| crystal | symmetry | system | method | result |
|---|---|---|---|---|
| calcium aluminum thorium oxide (CaAl2ThO6) | Pmn21 | gap: HSE06, wavelength: 193, thickness: 500 | an independent-particle absorption spectrum (r²SCAN, shifted to HSE06's gap) | theoretical height of the onset of absorption above the band gap 0.02 eV; refractive index at 193 nm 2.35; birefringence at 193 nm 0.009 |
| hafnium tantalum nitride (Hf5Ta2N10) | C2/m | - | r2SCAN | net moment 0.00 μB/atom |
| 4H-MnSrO3 | - | - | r²SCAN+U | net moment 0.00 μB/atom |
| (100) W2ThLa5O13Cl5 surface | P-1 | - | r²SCAN+rVV10 | ionization energy 6.51 eV |